First-principles data

formula	space group	theory	average Mn-site bond length (14 nearest neighbors) [angstrom]
MnNb4	C2/m	DFT (r2SCAN)	2.938